Simulation summary

| Crystal | Space group | Case | Functional | Remark | Result |
|---|---|---|---|---|---|
| Mn₃ZnF₈ | C222, no. 21 | neutral fluorine vacancy (site 2 of 3), 36-atom cell | CAM-B3LYP | not the ground state | calculated E_LUMO − E_HOMO 4.098 eV; total spin moment ms of the cell 44 μ_B; largest local magnetic moment (spin contribution) 4.490 μ_B |
| GaAlBP₃ | P3m1, no. 156 | neutral boron on the phosphorus site (site 2 of 6), 48-atom cell | PBEsol | - | calculated E_LUMO − E_HOMO 0.000 eV |
| W₂MoSe₂Te₄ | P6̄m2, no. 187 | neutral selenium vacancy, 36-atom cell | HISS | doubtful: the moment doesn't fit the electron count, so bands are partly filled on this k-mesh | calculated E_LUMO − E_HOMO 0.000 eV; total spin moment ms of the cell 1 μ_B; largest local magnetic moment (spin contribution) 1.045 μ_B |
| Hf₃Sn₂S₇Se₃ | P3m1, no. 156 | phosphorus substituting for selenium (site 3 of 3), 1 in 9 | B3PW91 | - | calculated E_LUMO − E_HOMO 0.000 eV |
| Cu₄P₃Se₄ | P1̄, no. 2 | sulfur substituting for phosphorus (site 2 of 3), 1 in 12 | DD-r²SCANH | - | calculated E_LUMO − E_HOMO 1.066 eV; total spin moment ms of the cell 1 μ_B; largest local magnetic moment (spin contribution) 0.440 μ_B |
| Ga₄P₂AsSb | Pm, no. 6 | tin substituting for arsenic, 1 in 4 | rVV10 | - | calculated E_LUMO − E_HOMO 0.000 eV |
| Sn₂Si₅CGe₆ | P1, no. 1 | neutral copper in an interstitial position, 28-atom cell | HSE06 | - | calculated E_LUMO − E_HOMO 0.095 eV; total spin moment ms of the cell 1 μ_B; largest local magnetic moment (spin contribution) 0.113 μ_B |
| Tl₃AsS₃ | R3m, no. 160 | tin substituting for arsenic, under +1.6% of biaxial strain in the (0001) plane, 1 in 4 | PBE0@PBE | - | calculated E_LUMO − E_HOMO 0.951 eV; total spin moment ms of the cell 0.980 μ_B; largest local magnetic moment (spin contribution) 0.139 μ_B |
| TiSi6C7 | Imm2 | Ge substituting for C (site 4 of 4), 14.3% Ge | r²SCAN+rVV10 | - | calculated E_LUMO − E_HOMO 0.193 eV |
| Mg2SiO4 | P-3m1 | Mo substituting for Si, 1 in 6 | M08-SO | - | calculated E_LUMO − E_HOMO 6.210 eV; total spin moment ms of the cell 2 μ_B; largest local magnetic moment (spin contribution) 1.700 μ_B |
| MgCdZn₆O₈ | P3m1, no. 156 | neutral zinc vacancy (site 2 of 2), 32-atom cell | DD-RSH-CAM | - | calculated E_LUMO − E_HOMO 1.988 eV; total spin moment ms of the cell 2 μ_B; largest local magnetic moment (spin contribution) 0.783 μ_B |
| Na₂TaVSe₄ | P6̄m2, no. 187 | - | LDA | - | calculated E_LUMO − E_HOMO 0.182 eV |